{"compound": "TiCuTlTe3", "space_group": "P21/m", "system": "(010) slab, 3.9 Å thick film", "method": "HSE06", "remark": "doubtful: it includes the strain energy of another functional's geometry", "surface energy [J m⁻²]": 0.17}